Crystal	Case	Theory	Remark	Energy of the crystal that it was cut from relative to the bulk monoclinic (P21/c) phase [meV per cation]
free-standing (100) slab of polar orthorhombic (Pca21) HfO2 with 4 cation layers	clean slab with relaxed in-plane lattice vectors, areas from the initial (as-cut) cell, polar axis along [001]	HSE06 on r²SCAN+rVV10 geometries	not checked against measurements	72.4